Calculated properties

Ru_Al substitutional defect at the coincidence interface between RuAl(110) and O-terminated SiO2(0001) (α-quartz), most strongly compressed Al site, area per antisite 1.26 nm², surface cells matched 10:6, θ = 0°, ε(SiO2) = 1.1% and -1% by r2SCAN meta-GGA (remark: not checked against measurements; an idealized interface, with no sites tried inside the SiO2; the partner has distorted; the host has moments that may be an artifact; the interface was relaxed in a higher electronic state) → solute segregation energy, referenced to a substitutional site in bulk RuAl (negative values favour segregation) 0.84 eV
W substituting for Al at the coincidence interface of RuAl(110) with Si-terminated 3C-SiC(111), substituting on the most compressed Al site, one solute atom per 1.64 nm², matched at 13:20 surface cells, rotated by 16.1°, SiC strained by 0.8% and -1.3% by r2SCAN meta-GGA (remark: not checked against measurements; an idealized interface, with no sites tried inside the SiC; the host has moments that may be an artifact) → solute segregation energy, referenced to a substitutional site in bulk RuAl (negative values favour segregation) 0.32 eV